Computed values

compound; symmetry; case; method; remark; isotropic hyperfine interaction with the ²⁹Si nucleus [MHz]; anisotropic ²⁹Si hyperfine constant b (A∥ = a + 2b) [MHz]
4H-SiC; P6_3mc, #186; C_i–Al_Si pair, 4H polytype, charge 0, spin 1/2, on the quasi-cubic site of Si, about Cs symmetry, nucleus: Si with 4 C at 1.85 to 1.90 Å, 4.54 Å from the atom with the most spin, mean of 2 alike; PBEsol on HSE06 geometries; "rough, as it's sensitive to the k-mesh; the isotropic part lacks core polarization"; -15.6; -0.98
diamond cubic Si; Fd-3m; B on Si's site next to S on Si's site, charge 0, spin 1/2, about C3v symmetry, nucleus: Si with 1 B at 2.02 Å and 3 Si at 2.36 to 2.38 Å, 2.02 Å from the atom with the most spin, mean of 3 alike; DD-PBE0 on HSE06 geometries; "probably depends on the cell's size; the isotropic part lacks core polarization"; 12.3; 0.23
beta-Si3N4; -; Ti_Si center, charge -2, spin 1, about Cs symmetry, nucleus: Si with 4 N at 1.63 to 1.76 Å, 3.0 Å from the atom with the most spin, mean of 2 alike; PBEsol on HSE06 geometries; the isotropic part lacks core polarization; -24.1; -0.77
alpha-quartz SiO2; P3221; Cu on Si's site, charge 0, spin 3/2, about C2 symmetry, nucleus: Si with 4 O at 1.61 to 1.63 Å, 3.11 Å from the atom with the most spin, mean of 2 alike, the lower in isotropic coupling's size of 2 such; DD-PBE0 on HSE06 geometries; the isotropic part lacks core polarization; 0.98; -0.88
Si2N2O; Cmc21; vacancy of Si, charge -1, spin 1/2, about C1 symmetry, nucleus: Si with 1 O at 1.63 Å and 3 N at 1.71 to 1.74 Å, 1.71 Å from the atom with the most spin, the higher in isotropic coupling's size of 2 such; DD-PBE0 on HSE06 geometries; "this charge is never the stable one; the isotropic part lacks core polarization"; 32.1; -0.81
zinc-blende Si0.5Ge0.5; F-43m, #216; V_Si–P_Ge pair, an ordered alloy, charge 0, spin 1/2, about Cs symmetry, nucleus: Si with 4 Ge at 2.39 to 2.41 Å, 2.4 Å from the atom with the most spin, mean of 2 alike; PBEsol on HSE06 geometries; the isotropic part lacks core polarization; -9.44; -3.62
beta-Ga2O3; C2/m, #12; O_i–Si_Ga pair, charge 0, spin 1/2, on the Ga site with 4 O at a mean 1.84 Å, about C1 symmetry, nucleus: Si with 5 O at 1.69 to 1.76 Å, part of the defect, 1.7 Å from the atom with the most spin; DD-PBE0 on HSE06 geometries; "this charge is never the stable one; the isotropic part lacks core polarization"; 37.6; -1.42